Simulation summary

At the r²SCAN level, neutral antisite La on the Ga sublattice (La<sub>Ga</sub>) (12-fold site) in tetragonal LaAuGa<sub>5</sub> in #123 (28-atom supercell, elemental reference states) shows a formation energy of -1.96 eV.
At the MACE-MPA-0 (machine-learned potential) level, the monoclinic PtNiZn<sub>3</sub>(0 0 1) surface in #15 (t<sub>film</sub> = 8.6 Å) shows a surface energy of 1.02 J/m².